First-principles data

## AgNaN2O4 (space group Fdd2), neutral nitrogen-site vacancy (site 2 of 2), 32-atom simulation cell, with respect to the elemental phases
PBEsol results
E_f: 1.42 eV

## La4CoSnBi (space group P21/m), neutral La vacancy (next to 2 Bi, 1 Co, 4 La and 3 Sn), 28-atom cell, from the pure elements
r²SCAN results
E_f: 3.22 eV

## Al2LaBaGe2 (space group P-3m1), neutral lanthanum-site vacancy, 54-atom simulation cell, with respect to the elemental phases
PBEsol results
remark: doubtful
E_f: 3.52 eV

## Zn4Mg3O7 (space group C2), neutral magnesium-site vacancy (site 2 of 2), 28-atom simulation cell, with respect to the elemental phases
BEEF-vdW results
remark: doubtful: it includes the strain energy of another functional's geometry
E_f: 8.17 eV